DFT results

Within HSE06 (relaxed in HSE06), interstitial O2 in a-InGaZnO4 (void-adjacent site whose q = 0 configuration is triplet O2 bound end-on to Zn, O–Zn = 2.25 Å, distal O not metal-bound) (remark: a learned potential made the glass; not checked against measurements, and a related check on crystals missed; one site in one model) is found to have an effective correlation energy U of 0.41 eV. Within r²SCAN+rVV10//rev-vdW-DF2, the reaction H2O* + F* → HF* + OH* on W(110) (remark: the same calculation in rev-vdW-DF2 missed its lab check; a lower minimum lies just before the saddle) is found to have an activation barrier from the separately adsorbed reactants of 0.46 eV. amorphous Ru70Ta30 with one Ru atom replaced by W (averaged over sites) was studied in r2SCAN meta-GGA (remark: a learned potential made the glass), where its Bader charge of W equals 0.43 e, its Bader volume of W equals 14.8 Å³, its magnetic moment of W equals 0.0 μB and its distance from W to its nearest atom equals 2.49 Å. Within CCSD(T) with measured sublimation enthalpies, the gas-to-solid reaction forming one Mo(s) from MoF5(g) and 5/3 NH3(g), with 5/6 N2(g) and 5 HF(g) as by-products is found to have a reaction enthalpy at 298 K of -0.29 eV.